Computed values

Hf2ZrSe4Te2 in C2/m, sheet, 1 layer by r²SCAN+rVV10 → electron affinity χ 4.97 eV
2H-SnS2 in P-3m1, No. 164, freestanding sheet, 4-layer by PBE+D3(BJ) → electron affinity χ 5.20 eV [experimental value: SnS2 (P-3m1): electron affinity 4.16 eV (single crystal, 300 K, slight surface contamination, possible band bending, XPS and IPES)]
2H-WSSe in P63mc, No. 186, freestanding sheet, 3-layer by DFT (PBE) (remark: doubtful) → electron affinity χ 3.33 eV
HfSiC2 in R3m, No. 160, (11-20)-oriented surface, thickness t = 8.3 Å by PBE0@PBE → electron affinity χ 2.41 eV
InGa5Te5Se in Cm, No. 8, freestanding sheet, 2-layer by DFT-LDA (remark: doubtful) → electron affinity χ 4.33 eV
Sb2Se3 in Pnma, No. 62, freestanding sheet, 2-layer by PBE+D3(BJ) → electron affinity χ 4.23 eV [experimental value: Sb2Se3 (Pnma): electron affinity 4.15 eV]
H2NiO2 in P-3m1, sheet, 1 layer by r²SCAN+rVV10 → electron affinity χ 1.06 eV
InGa2PAs2 in P3m1, No. 156, (11-20)-oriented surface, thickness t = 8.1 Å by PBE+D3(BJ) → electron affinity χ 3.91 eV
ordered As2Se1.5S1.5, freestanding sheet by WC (remark: doubtful) → electron affinity χ 3.69 eV
CrOCl in Pmmn, No. 59, freestanding sheet, 2-layer by r²SCAN+rVV10 → electron affinity χ 4.81 eV
B4N3P in R-3m, No. 166, freestanding sheet, 3-layer by PBE+D3(BJ) (remark: doubtful) → electron affinity χ 3.15 eV
tetragonal SiS2 in I-42d, (110) surface, 10.0 Å film by DFT (PBE) → electron affinity χ 4.30 eV
SnO2 in P3221, (0001) surface, 6.3 Å film by MS2 → electron affinity χ 6.27 eV [experimental value: SnO2 (P42/mnm): electron affinity 4.5 eV]
MgCdSSe in P3m1, No. 156, (11-20)-oriented surface, thickness t = 6.3 Å by BLYP → electron affinity χ 3.27 eV
Mg2Ge3O8, (100) slab, thickness ≈ 10 Å, indices referred to the ordered cell by LAK → electron affinity χ 1.91 eV
ZnSe, (10-10) slab, approximately 10 Å thick, with Te on the outermost Se sites by DFT (PBE) → electron affinity χ 3.64 eV